First-principles data

compound  space group  system  functional  remark  result  experiment
ordered Sn₀.₅Ge₀.₅Te₂  -  two-dimensional (2D) nanosheet  HSE06  doubtful: this k-mesh is coarse for a metal  vacuum work function 5.32 eV  -
hcp argon  -  at 1 GPa  HSE06+D3  -  calculated energy gap 10.43 eV  Ar (solid) at ambient pressure: band gap = 14.2 eV (ionization to conduction band bottom)
TiMn₂Fe₅  I4/mmm, No. 139  -  PBEsol  doubtful: it relaxed to a cell whose proportions differ from the given one's by over 8%  second-order elastic constant C13 118.4 GPa; second-order elastic constant C33 240.1 GPa; second-order elastic constant C44 117.0 GPa; largest atomic spin magnetic moment 1.422 μB; ν_VRH 0.297  -
C18H12N2S2  P-1  -  r2SCAN+D3(BJ)  -  unit cell dimension b 7.539 Å; c lattice constant 12.71 Å; ρ_calc 1.507 g cm⁻³; mean nearest-neighbor separation 1.182 Å; minimum first-shell distance around S 1.665 Å; longest S bond length in the first coordination shell 1.665 Å  -